At the RPBE-D3//r2SCAN+rVV10 level, Ta(NtBu)(NEt2)3 adsorbed on bare β-Ga2O3(010) (coverage 0.49 per nm², intact) (remark: not checked against measurements; the surface is metastable, as it has a lower form) shows an adsorption energy E_ads (negative = exothermic) of -3.01 eV.